We ran HSE06 with spin–orbit coupling on electrons in Hg2SnSe4 [I-4] and found that its absolute Seebeck coefficient S(T = 300 K) at doping level N = 1e+18 cm⁻³ is -208 μV K⁻¹ and its absolute Seebeck coefficient S(T = 300 K) at doping level N = 1e+19 cm⁻³ is -70 μV K⁻¹.